DFT results

rhenium(0001) on top of niobium pentoxide (110) (B-type pentoxide type); r2SCAN+rVV10; spacing: 1.25 Å
niobium(110) on top of yttrium orthoaluminate (001) (orthorhombic perovskite type); r2SCAN+rVV10; spacing: 1.64 Å
tungsten(110) on top of yttrium orthosilicate (001) (X2 oxyorthosilicate type); r2SCAN+rVV10; spacing: 2.31 Å
iridium(001) on top of hafnium germanate (001) (scheelite type); r2SCAN+rVV10; spacing: 1.56 Å
TiN(001) on Zr-ended CaZrO3(010) (orthorhombic perovskite structure); r2SCAN+rVV10; spacing: 2.11 Å
iridium(001) on top of titanium dioxide (101) (anatase structure); r2SCAN+rVV10; spacing: 1.55 Å
chromium(110) on top of hafnium oxide (100) (polar orthorhombic hafnia structure); r2SCAN+rVV10; spacing: 1.54 Å
iron(110) on top of germanium dioxide (110) (rutile structure); r2SCAN+rVV10; spacing: 1.70 Å
niobium(110) on top of calcium titanate (100) (orthorhombic perovskite type); r2SCAN+rVV10; spacing: 1.30 Å
Mo(110) on LiF(001) (rock salt structure); r2SCAN+rVV10; spacing: 2.67 Å
iridium(001) on top of zinc oxide (10$\bar{1}$0) (wurtzite type); r2SCAN+rVV10; spacing: 2.05 Å
iridium(001) on top of TiO2-terminated strontium titanate (001) (cubic perovskite type); r2SCAN+rVV10; spacing: 2.07 Å